Simulation summary

Within LDA, Mo replacing Ru in RuPd7 intermetallic (Fm-3m) (1 out of 4) (remark: doubtful) is found to have an electronic DOS in a window of about ±0.4 eV centered on the Fermi energy of 1.527 states/eV per atom.

A neutral missing Hf atom (10-fold site) in a sheet of Hf3Se2 (hafnium selenide) (20-site supercell, μ_Hf at the Hf-rich limit) was studied in HSE06 (remark: doubtful: it includes the strain energy of another functional's geometry), where its ΔE_f equals 4.0 eV.

Within r²SCAN+D3(BJ), a 2D form of Sn4GeSe10 (C2/m) (2-layer-thick film) is found to have an electron affinity (EA) of 5.5 eV.

Within PBEsol, a film, in (100) orientation, of TlHBr2 (ca. 7 Å thick, in the ordered crystal's own setting) is found to have a lattice parameter a of 7.334 angstrom, a lattice parameter b of 7.946 angstrom and a thickness excluding van der Waals radii of 6.409 angstrom.